Formula & Symmetry & Theory & Lattice constant a [Å] & Lattice constant c [Å] & experimental value \\
\hline
hexagonal UB$_2$ & P6/mmm, #191 & RPBE & 3.105 & 4.032 & a = 3.129, c = 3.989 Å (hexagonal) \\